Calculated properties

When tetragonal Ag2CuRu [P4mm] is calculated with MACE-MPA-0 (machine-learned potential), the polycrystalline shear modulus in the Voigt-Reuss-Hill approximation is 40.87 GPa, the polycrystalline Young's modulus (Hill) is 110.0 GPa, the elastic stiffness c11 is 199.6 GPa, the elastic stiffness c12 is 74.26 GPa, the elastic stiffness c13 is 98.72 GPa and the elastic stiffness c33 is 137.4 GPa. When orthorhombic GaAl2Bi3 [Imm2] is calculated with PET-OMat-S (machine-learned potential) (remark: without LO-TO splitting), the ω_max(Γ) is 268 1/cm. We ran GGA-PBEsol on AlGa3N4 [Pmm2] and found that its lowest zone-center optical phonon frequency (negative if imaginary) is 146.8 1/cm, its average ε_∞ is 5.570 and its zero-frequency electronic refractive index (directional average) is 2.360. When tetragonal Mn2Fe2Ni [I4mm] is calculated with r²SCAN, the length of lattice vector a is 2.672 Å, the lattice parameter c is 18.19 Å, the D_calc is 7.165 g/cm³, the nearest-neighbor distance averaged over all atoms is 2.532 Å, the shortest bond length from Fe to its first coordination sphere is 2.451 Å and the longest Fe–X distance (X = first-shell neighbor) is 2.672 Å. We ran HSE on orthorhombic SnAlF5 [Immm] and found that its volume is 15 Å3/atom. We ran rVV10 on monoclinic Ga4TeSeS2 [Cm] ((100)-plane biaxial strain: -1%) and found that its volume is 26 Å3/atom. We ran PBEsol+D3(BJ)-ATM on K3H2F [P-3m1] (remark: without LO-TO splitting) and found that its ω_max(Γ) is 833 1/cm. We ran GGA-PBEsol on rhombohedral Ba2STe [R-3m] and found that its theoretical band-gap energy is 1.4 eV. When MgCdHg2Se4 [I-42m] is calculated with GGA-PBEsol, the B_0 is 50 GPa. We ran GGA-PBEsol on tetragonal AuNi2Zn [I-4m2] and found that its elastic stiffness c13 is 165.5 GPa, its elastic stiffness c33 is 230.1 GPa, its elastic stiffness c44 is 78.32 GPa, its ν_VRH is 0.363, its polycrystalline longitudinal sound velocity is 4.578 km/s and its aggregate shear-wave velocity V_S is 2.124 km/s. When ThTeF2 [Pmmn] (-0.8% uniaxial strain along [001]) is calculated with Hartree-Fock, the volume is 21 Å3/atom. When triclinic Ba2Al3GaO8 [P1] is calculated with r²SCAN, the formation energy is -3.1 eV per atom. When Pt8Ag [I4/mmm] is calculated with GGA-PBEsol, the lowest zone-center optical phonon frequency (negative if imaginary) is 98.43 1/cm. We ran LAK on tetragonal Ti2Rh [I4/mmm] ((001)-plane biaxial strain: -3.6%) and found that its theoretical band-gap energy is 0.0 eV. Experiment gives unstrained Ti2Rh (phase not stated) a band gap of 0 eV (a metal, no gap). We ran RS-DDH on tetragonal strontium indium sulfide [I422] and found that its theoretical band-gap energy is 3.6 eV. We ran PET-OMat-S (machine-learned potential) on orthorhombic Ti3Ru2PtFe3Al3 [Imm2] and found that its formation energy is -0.7 eV per atom. When monoclinic K2SrCdNiS4 [Cm] is calculated with BEEF-vdW, the mean density of states in a window of roughly ±0.4 eV centred on E_F is 0.348 states/eV per atom, the spin polarisation near the Fermi level is -66.50 % and the maximum local spin moment is 1.197 Bohr magnetons. When Sc3Al2AgSe8 [R3m] is calculated with r2SCAN+D3(BJ)-ATM+SOC, the volume is 24 Å3/atom. When tetragonal Ta3AuZn2 [P4/mmm] (at the lattice parameters of Ta3CuZn2) is calculated with r²SCAN (remark: without LO-TO splitting), the ω_max(Γ) is 261 1/cm. When rhombohedral Lu2PtAl3 [R-3m] is calculated with MS2, the volume is 18 Å3/atom. When tetragonal LuTi2TaO8 [I-4m2] is calculated with GGA-PBEsol, the elastic stiffness c33 is 398.8 GPa, the elastic stiffness c44 is 38.02 GPa, the ν_VRH is 0.361, the polycrystalline longitudinal sound velocity is 6.525 km/s, the aggregate shear-wave velocity V_S is 3.041 km/s and the Debye temperature (elastic) is 444.1 K. We ran MVS on hexagonal KBaSb [P63/mmc] and found that its theoretical minimum direct energy gap is 0.636 eV. We ran HSE on tetragonal B5N2P2As [I-4m2] (2.5 GPa) and found that its theoretical minimum direct energy gap is 1.077 eV. When orthorhombic Sr2Zn4AlGaGe2 [Amm2] is calculated with r²SCAN, the length of lattice vector a is 6.087 Å, the b is 6.091 Å, the lattice parameter c is 10.89 Å, the D_calc is 5.582 g/cm³ and the nearest-neighbor distance averaged over all atoms is 2.703 Å.